DFT results

Compound & Space group & System & Functional & Length of lattice vector a [angstrom] & Unit-cell parameter c [angstrom] & Mass density [g cm⁻³] & Average nearest-neighbour interatomic distance [angstrom] & Minimum first-shell distance around Zr [angstrom] & Distance from zirconium to the furthest atom in its first coordination sphere [angstrom] & expt. \\
\hline
zirconium titanate & No. 115 & external pressure of 5 GPa & r²SCAN & 3.474 & 5.125 & 5.452 & 1.984 & 2.013 & 2.013 & ZrTiO4 (orthorhombic, Pbcn) at ambient pressure: density = 5.15 g/cm³ (theoretical density from unit cell) \\